DFT results

| Formula | Case | Functional | Remark | Shift of the highest occupied level from its position in the polar Pca2_1 phase, using anion alignment [eV] | CBM relative to the polar Pca21 phase's CBM, anion-aligned [eV] |
|---|---|---|---|---|---|
| antipolar orthorhombic Hf0.5Zr0.5O2 (space group Pbca) with substitutional silicon at 3.12% of cation sites and charge-uncompensated vacancies at 3.12% of O sites | 0 GPa, Zr16Hf15SiO62 quasirandom supercell, single configuration | HSE06 on r²SCAN+rVV10 geometries | not checked against measurements; an electronic state is unsure | 0.35 | -0.38 |